First-principles data

We ran r2SCAN on orthorhombic Mg4VO5 (Immm) and found that its largest atomic moment is 2.12 μB, its magnetisation is 0.00 T and its lead of parallel spins over the best other order is -228 meV per magnetic atom. We ran r2SCAN+rVV10 on monoclinic CdRuBr6 (C2) and found that its largest atomic moment is 1.33 μB, its magnetisation is 0.00 T and its lead of parallel spins over the best other order is -11.2 meV per magnetic atom. We ran r2SCAN+U+rVV10 on monoclinic WBrCl2 (C2/m) and found that its largest atomic moment is 1.90 μB, its magnetisation is 0.00 T and its lead of parallel spins over the best other order is -28 meV per magnetic atom. When NbMo2F9 (P-3m1) is calculated with r2SCAN+U, the largest atomic moment is 1.73 μB, the magnetisation is 0.00 T and the lead of parallel spins over the best other order is -87 meV per magnetic atom. When RaFeO3 (C2/c) is calculated with r2SCAN+U, the largest atomic moment is 3.22 μB, the magnetisation is 0.00 T and the lead of parallel spins over the best other order is -84.9 meV per magnetic atom. When tetragonal EuIr2P2 (P4/nmm) is calculated with r2SCAN, the largest atomic moment is 6.64 μB, the magnetisation is 0.00 T, the size of the spin polarisation at Fermi level is 0.0 % and the lead of parallel spins over the best other order is -16 meV per magnetic atom. We ran r2SCAN on monoclinic WMn2FeP4 (Cc) and found that its largest atomic moment is 2.89 μB, its magnetisation is 0.43 T and its size of the spin polarisation at Fermi level is 72 %. When trigonal GdCl2 (gadolinium dichloride) (P-3m1) is calculated with r2SCAN+rVV10, the largest atomic moment is 7.30 μB, the magnetisation is 0.00 T and the lead of parallel spins over the best other order is 0.0 meV per magnetic atom. When FeNiSi2 (Fm-3m) is calculated with r2SCAN, the largest atomic moment is 1.42 μB, the magnetisation is 0.49 T, the size of the spin polarisation at Fermi level is 15 % and the lead of parallel spins over the best other order is 21 meV per magnetic atom. When EuTiTaO6 (Cm) is calculated with r2SCAN (remark: the magnetic order is undecided), the largest atomic moment is 5.96 μB, the magnetisation is 0.59 T and the lead of parallel spins over the best other order is 0.0 meV per magnetic atom. We ran r2SCAN on tetragonal Mn6Ru2Zn (I4/mmm) and found that its largest atomic moment is 3.68 μB, its magnetisation is 0.00 T, its size of the spin polarisation at Fermi level is 0.0 % and its lead of parallel spins over the best other order is -294 meV per magnetic atom. We ran r2SCAN on rhombohedral FeAg7O2 (R-3m) and found that its largest atomic moment is 3.78 μB, its magnetisation is 0.00 T, its size of the spin polarisation at Fermi level is 0.0 % and its lead of parallel spins over the best other order is -67 meV per magnetic atom. We ran r2SCAN on tetragonal CrIr2O6 (P42/mnm) and found that its largest atomic moment is 2.11 μB, its magnetisation is 0.00 T, its size of the spin polarisation at Fermi level is 0.0 % and its lead of parallel spins over the best other order is -42 meV per magnetic atom. We ran r2SCAN on tetragonal FeCo2Be (P4/mmm) and found that its largest atomic moment is 2.95 μB, its magnetisation is 0.00 T, its size of the spin polarisation at Fermi level is 0.0 % and its lead of parallel spins over the best other order is -17 meV per magnetic atom. When Sc2CoNi2Si5 (Ibam) is calculated with r2SCAN, the largest atomic moment is 0.50 μB, the magnetisation is 0.00 T, the size of the spin polarisation at Fermi level is 0.0 % and the lead of parallel spins over the best other order is -2.5 meV per magnetic atom. We ran PBE on CoCl2 (Cmce) and found that its largest atomic moment is 2.51 μB, its magnetisation is 0.00 T and its lead of parallel spins over the best other order is 0.0 meV per magnetic atom. In the lab, CoCl2 (rhombohedral, R-3m) shows an ordered moment of 3.1 μB (for Co, neutron diffraction).